freestanding (001)-oriented Hf0.5Zr0.5O2 thin film 6 cation layers thick, cut from the ferroelectric orthorhombic Pca2_1 phase, polar axis c, Hf and Zr in alternate planes, 1×2 cell, with 1 × (F⁻ added on the positive face and O replaced by F on the negative face) per 53 Å² cell by HSE06 on r2SCAN+rVV10 geometries (remark: not checked against measurements) -> energy of the crystal that it was cut from relative to the bulk monoclinic (P21/c) phase 67.1 meV per cation, vacuum level at the polarization's positive face minus that at its negative face -0.07 eV
arsenic dangling bond (backed by two gallium atoms and one indium atom) with added hydrogen near the interface of In0.5Ga0.5As(110) with Al2O3, 1.0 Å into the In0.5Ga0.5As from interface 2, the lower (110) face of In0.5Ga0.5As against Al2O3 by HSE06 hybrid DFT (remark: one site in one model; this method missed its lab check) -> isotropic Ga-69 hyperfine coupling of the atom with the most spin (charge state -1) 2792.0 MHz
the gas-phase dissociative ionization e⁻ + AlMe(NMe2) → Al(NMe2) + CH3⁺ + 2 e⁻ by PBE0-D3(BJ)//ωB97X-D3(BJ) (remark: not checked against measurements) -> thermochemical threshold energy at 0 K 11.74 eV
SiOCH, modeled as methylated amorphous SiO2 with 2.8 Si-CH3 and 1.4 OH per nm², reaction [C4H11O3Si]* + Ru(tmm)(CO)3 → [C4H11O3Si]Ru(tmm)(CO)2* + CO (Ru(tmm)(CO)3 = tricarbonyl(trimethylenemethane)ruthenium) at a full inhibitor layer of butyltrihydroxysilane (bound by Si(nBu)(OH)3 → SiC4H11O3* + H*; 2.8 per nm²), 1.45 nm² cell by ωB97M-V//r2SCAN+rVV10 (remark: not checked against measurements; an unconfirmed saddle; one patch of a glass that a learned potential made; the slab may have a lower form) -> transition-state energy (relative to the separated reactants) 1.12 eV, activation barrier (from the adsorbed state) 1.79 eV
gaseous Si(CF3)3, name: tris(trifluoromethyl)silicon by binary-encounter-Bethe (BEB) theory on Hartree-Fock orbitals with an ωB97M-V threshold (remark: not checked against measurements) -> total electron-impact ionization cross section at 100 eV 14.1 Å², total electron-impact ionization cross section at 200 eV 13.3 Å², total electron-impact ionization cross section at 500 eV 8.94 Å², total electron-impact ionization cross section at 1000 eV 5.75 Å²
Bi4I (bismuth iodide) (space group C2/m), r2SCAN structure, axes b < c < a by r2SCAN + Boltzmann transport with a constant relaxation time (remark: this method missed its lab check on Hall coefficients for a constant mean free path; without dispersion, so weakly bound layers or chains may lie too far apart; the mean Hall coefficient's sign depends on the scattering that is assumed; so anisotropic that a polycrystal's value can lie far from the mean) -> ordinary weak-field Hall coefficient at 295 K (negative if electron-like) (averaged over directions) -7.98 ×10⁻¹⁰ m³/C
antipolar orthorhombic (Pbca) Hf0.5Zr0.5O2 with N on 6.25% of the anion sites and compensating vacancies on 3.12% of the O sites, stress-free, one quasi-random Hf16Zr16O58N4 cell by HSE06 on r2SCAN+rVV10 geometries (remark: not checked against measurements) -> energy relative to the polar Pca21 phase 8.9 meV per formula unit
gaseous Cu(acac)(CO)⁻, doublet, anion of: (acetylacetonato)(carbonyl)copper by ωB97X-D3(BJ) (remark: the ion is at best metastable) -> Hirshfeld charge on the Cu atom 0.23 e, Hirshfeld charge on the acetylacetonato ligand -0.63 e, Hirshfeld charge on the carbonyl ligand -0.59 e, Hirshfeld spin population on the Cu atom 0.22, Hirshfeld spin population on the acetylacetonato ligand 0.03, Hirshfeld spin population on the carbonyl ligand 0.75
NH3* dissociation to NH2* + H* on the TiN(100) surface exposing both N and Ti by harmonic transition-state theory on r2SCAN+rVV10//rev-vdW-DF2 (remark: the same calculation in rev-vdW-DF2 missed its lab check on barriers) -> log10 of the forward rate constant in s⁻¹ (200 °C) 2.7, log10 of the forward rate constant in s⁻¹ (300 °C) 4.3, log10 of the forward rate constant in s⁻¹ (400 °C) 5.4, log10 of the backward rate constant in s⁻¹ (300 °C, per site at unit coverages) 7.7, log10 of the reaction probability per collision from the gas (300 °C) -3.4
CaAg2Ge2 (calcium silver germanide) (space group I4/mmm) by r2SCAN + Boltzmann transport (remark: this method missed its lab check) -> electron mean free path at 295 K, as ρλ over the phonon-limited resistivity (along a) 13.3 nm, electron mean free path at 295 K, as ρλ over the phonon-limited resistivity (along c) 14.3 nm, current-weighted electron mean free path at 295 K (along a) 14.1 nm, current-weighted electron mean free path at 295 K (along c) 14.4 nm
MeOH adsorbed on bare rutile TiO2(110), coverage 0.87 per nm², intact by RPBE-D3//r2SCAN+rVV10 (remark: depends on the slab's thickness) -> adsorption energy (negative if bound) -1.10 eV
amorphous phase of Y2O3, reaction Y-O + HF → Y-F + H-O of one molecule with one Y-O bond, at one 2.21 Å bond picked as typical, with the attacked Y bonded to 6 O, and the leaving O to 4 Y at angles of 94°, 106° and 132° to the bond, in the product by r2SCAN+rVV10 (remark: a learned potential made the glass; other bonds change too; the molecule falls apart with no barrier; the attacked bond doesn't fully break) -> Bader charge of the attacked Y 2.21 e, Bader charge of the leaving O -1.38 e, Bader charge of the molecule's F -0.85 e, Bader charge of the transferred H 0.59 e
polar orthorhombic (Pca21) HfO2 with Ca on 3.12% of the cation sites and compensating vacancies on 1.56% of the O sites, clamped to the polar phase's (111) plane at +3% biaxial strain, in its own lowest orientation, one quasi-random Hf31CaO63 cell by DFT (PBEsol) (remark: not checked against measurements) -> energy relative to the polar Pca21 film 0.0 meV per formula unit
clean (001) surface of silicon with 2×1 periodicity, reaction SiH3CH3(g) → SiH2CH3* + H* (dissociative adsorption; SiH2CH3 goes to the Sn atom and H to the Si atom) at the two atoms of one dimer (bare Si and bare Sn), 2.36 nm² cell by rev-vdW-DF2//r2SCAN+rVV10 (remark: not checked against measurements) -> adsorption energy before reaction (negative if bound) -0.56 eV, reaction energy (from the separated reactants to the product, at the best site found) -1.47 eV
H atom loss from gaseous CHF2CF2CH2F to form CHF2CF2CHF, parent molecule: 1,1,2,2,3-pentafluoropropane by PBE0-D3(BJ)//ωB97X-D3(BJ) (remark: not checked against measurements) -> bond dissociation energy at 0 K 4.10 eV
a-In–Ga–Zn–O with cation ratio In:Ga:Zn = 2:1:1, In atom (bonded to 6 O at 2.10 to 2.29 Å), defect-free, quenched sample 6 by r2SCAN with semicore states (remark: such values missed their lab check, which had only other elements; a learned potential made the glass) -> quadrupole coupling C_Q of ¹¹⁵In 151 MHz
gaseous tetrakis(ethylmethylamido)zirconium (Zr(NEtMe)4), Zr atom (bonded to 4 N), isolated molecule by r2SCAN+rVV10 -> shortest bond length Zr-N 2.05 Å, longest bond length Zr-N 2.07 Å
H-terminated Ge(111) (one H per surface Ge atom), etch step (*Ge)3Ge(OH) + HF(g) → (*Ge)2GeF(OH) + *GeH (HF breaking the Ge-Ge back bond), 1.25 nm² cell by rev-vdW-DF2//r2SCAN+rVV10 (remark: not checked against measurements; a structure isn't fully relaxed) -> adsorption energy before reaction (negative if bound) -0.54 eV, reaction energy (from the separated reactants to the product) 0.35 eV
loss of one I atom from adsorbed SiBrI to the surface, forming SiBr* and I*, on Si-terminated MoSi2(112) in the tetragonal phase by rev-vdW-DF2 (remark: this method missed its lab check) -> activation barrier from the adsorbed reactant 0.05 eV
hydroxylated monoclinic HfO2(-111), with 2.3 terminal OH and 2.3 bridging OH per nm², surface Hf atom (bonded to 6 O, and to C of the adsorbate; 1.6 Å below the adsorbate-free surface's top heavy atom) beside intact adsorbed (2,4-dimethylpentadienyl)(ethylcyclopentadienyl)ruthenium, coverage 0.76 per nm² by PBEsol ΔSCF on r2SCAN+rVV10 geometries (remark: its lab check passed, but had no case like this; less sure for a transition metal in a compound) -> core-level Hf 4f7/2 binding-energy shift (relative to the substrate's own line) 0.14 eV
SiH2I adsorbed on Si-terminated t-WSi2(112) by rev-vdW-DF2 (remark: some starts fell apart, so it may be short-lived) -> shortest bond from adsorbate Si to surface Si 2.35 Å, Si-H bond length within the adsorbate 1.50 Å, Si-I bond length within the adsorbate 2.49 Å
the gas-phase dissociation ZnEt(NMe2) → Zn(NMe2) + C2H5 by B2GP-PLYP-D3(BJ)//ωB97X-D3(BJ) (remark: not checked against measurements) -> bond dissociation energy at 0 K 2.91 eV
Ru(0001), with a quarter layer of O in hcp hollows (2×2), C atom (bonded to 2 H, C and Ga; one of 3 alike) of intact adsorbed GaEt3, coverage 0.99 per nm² by r2SCAN ΔSCF on r2SCAN+rVV10 geometries (remark: its lab check passed, but had no case like this; at best metastable, as a reacted form is lower) -> core-level C 1s binding energy (from the Fermi level, calibrated to one measured line) 283.19 eV
initially clean amorphous InGaZnO4 with 0.9 O atoms per nm² each replaced by 2 Br, 1.16 nm² cell by r2SCAN+rVV10 (remark: one patch of a glass that a learned potential made) -> number of broken back bonds in the cell 0.0